Q: What does r²SCAN+rVV10 give for hexafluoroacetylacetone (enol) adsorbed on hydroxylated bixbyite In2O3(111), with 3.4 bridging OH per nm² (adsorbed as the whole molecule, 0.56 per square nanometre) (remark: at best metastable, as a reacted form is lower in r2SCAN+rVV10)?
A: The largest C-F bond length change upon adsorption is 0.023 Å.